Computed values

orthorhombic HfNi3(102) surface (space group Pmmn, No. 59), spin polarization neglected by r2SCAN+rVV10 => surface energy γ 2.6 J/m2
CuSb (space group P63/mmc), (11-21) surface by GGA-PBEsol => surface energy γ 0.7 J/m2
triclinic RbSb2Se4(001) surface (space group P-1, No. 2) by r2SCAN+rVV10 => surface energy γ 0.3 J/m2
trigonal MgCdSeS(10-10) surface (space group P3m1, No. 156) by r2SCAN meta-GGA => surface energy γ 0.4 J/m2
tetragonal Zn3BeO4(102) surface (space group I-42m, No. 121) by r2SCAN meta-GGA => surface energy γ 1.2 J/m2
Yb3PbO (space group Pm-3m), (100) surface by r2SCAN meta-GGA => surface energy γ 1.0 J/m2
Y5AuTe4 (space group I4/m), (100) surface by r2SCAN meta-GGA => surface energy γ 0.7 J/m2
L10 TiIr(211) surface by r2SCAN meta-GGA => surface energy γ 2.3 J/m2
MgSeO4 (space group Cmcm), (112) surface by r2SCAN+rVV10 => surface energy γ 0.7 J/m2
monoclinic Zr5N2(201) surface (space group C2/c, No. 15) by r2SCAN meta-GGA => surface energy γ 2.1 J/m2
Sm2CuIn3 (space group P3m1), (10-12) surface by r2SCAN meta-GGA => surface energy γ 1.0 J/m2
monoclinic Zn2Sn2As3P(100) surface (space group C2, No. 5) by r2SCAN meta-GGA (remark: may be polar) => surface energy γ 0.9 J/m2
monoclinic vanadyl selenite (VO(SeO3)) (space group P2_1/c, No. 14), (100) face by r2SCAN meta-GGA => surface energy γ 0.2 J/m2
cubic ordered GaSb0.75As0.25(210) surface (space group P-43m, No. 215) by r2SCAN+rVV10 => surface energy γ 0.9 J/m2
tetragonal Gd5Pd2Sb(001) surface (space group I4/mcm, No. 140) by r2SCAN meta-GGA => surface energy γ 0.8 J/m2
wurtzite-derived beryllium silicon nitride(110) surface by r2SCAN meta-GGA => surface energy γ 2.4 J/m2